Computed values

SnSi₄ (Imm2), in the GeSi₄ lattice
functional: hybrid DFT (HSE06)
computed minimum direct band gap: 0.783 eV

YOF (R-3m), on the lattice of BiOF
functional: HSE06+D3(BJ)
computed minimum direct band gap: 6.265 eV

scheelite-type ZrGeO₄, -0.5% (001) biaxial strain
functional: TM
computed minimum direct band gap: 4.306 eV

TaPb₂ScO₆ (I4/m), under 6 GPa
functional: optB88-vdW
computed minimum direct band gap: 2.502 eV

Sc₂SrS₄ (I422)
functional: hybrid DFT (HSE06)
computed minimum direct band gap: 2.810 eV

Sc₂Ca₃O₆ (I4/mmm)
functional: hybrid DFT (HSE06)
computed minimum direct band gap: 4.420 eV

C₂H₉N₄Se₄P (Cc)
functional: rVV10
computed minimum direct band gap: 2.115 eV

SnGe₂SeTe₂ (Cm), uniaxial strain ε = +0.75% along [010]
functional: HSE06@PBE
computed minimum direct band gap: 0.732 eV